reaction of adsorbed Ru(C2H5) with adsorbed H to give adsorbed Ru and adsorbed C2H6 on the (0001) surface of ruthenium | rev-vdW-DF2 (remark: this method puts whole depositions too far uphill) | reaction energy relative to isolated adsorbed species, without coadsorbate interactions 0.40 eV
the reaction CH3C(O)CC(CH2)O* → CH3C(O)CC(CH)O* + H* on Mo(110) | r2SCAN+rVV10//rev-vdW-DF2 (remark: not checked against measurements) | reaction energy relative to isolated adsorbed species, without coadsorbate interactions -0.36 eV